amorphous Ti88Si12 oxide
functional: r²SCAN+rVV10
remark: a learned potential made the glass
mass density (ρ): 3.724 g/cc
Young's modulus of elasticity: 112 GPa
average cation coordination number: 5.39
bond length averaged over all bonds: 1.911 Å
per-atom formation energy: -3.23 eV/atom

non-crystalline GeSiTeSe (atomic ratio Ge:Si:Te:Se = 11:6:39:44)
functional: r²SCAN+rVV10
remark: a learned potential made the glass
mass density (ρ): 4.686 g/cc
Young's modulus of elasticity: 15.0 GPa
CN_avg: 2.38
bond length averaged over all bonds: 2.507 Å
per-atom formation energy: -0.0805 eV/atom

non-crystalline Ta16.2Nb8.8Ba6.2O68.8
functional: r²SCAN+rVV10
remark: a learned potential made the glass
mass density (ρ): 6.317 g/cc
Young's modulus of elasticity: 68.3 GPa
average cation coordination number: 6.22
bond length averaged over all bonds: 2.208 Å
per-atom formation energy: -3.08 eV/atom

amorphous La39Zr32Ti18Hf11 oxide
functional: r²SCAN+rVV10
remark: a learned potential made the glass
mass density (ρ): 5.980 g/cc
Young's modulus of elasticity: 101 GPa
average cation coordination number: 6.55
bond length averaged over all bonds: 2.259 Å
per-atom formation energy: -3.67 eV/atom